The boron interstitial in rhombohedral MoS2 was studied in HSE06, where its nearest-neighbour B–S distance, charge state +1 equals 1.86 angstrom, its nearest-neighbour B–S distance, charge state 0 equals 1.68 angstrom and its nearest-neighbour B–S distance, charge state -1 equals 1.71 angstrom. A substitutional boron impurity at the tungsten site in 2H-WS2 was studied in HSE06, where its nearest-neighbour B–S distance, charge state 0 equals 1.89 angstrom, its Δr(B) from the lattice site, q = 0 equals 0.89 angstrom, its nearest-neighbour B–S distance, charge state -1 equals 1.89 angstrom and its Δr(B) from the lattice site, q = -1 equals 0.87 angstrom. A substitutional boron impurity at the sulfur site in zinc-blende CdS was studied in HSE06, where its nearest-neighbour B–S distance, charge state +3 equals 1.82 angstrom, its Δr(B) from the lattice site, q = +3 equals 3.08 angstrom, its nearest-neighbour B–S distance, charge state +1 equals 1.83 angstrom, its Δr(B) from the lattice site, q = +1 equals 2.91 angstrom, its nearest-neighbour B–Cd distance, charge state -1 equals 2.24 angstrom and its Δr(B) from the lattice site, q = -1 equals 0.08 angstrom. The boron interstitial in ordered GeSe0.75S0.25 (P-1) (alloy with ordered site occupancies) was studied in DD-RSH-CAM, where its nearest-neighbour B–S distance, charge state +3 equals 1.89 angstrom, its nearest-neighbour B–S distance, charge state +1 equals 1.90 angstrom, its nearest-neighbour B–S distance, charge state -2 equals 1.81 angstrom and its nearest-neighbour B–S distance, charge state -3 equals 1.83 angstrom.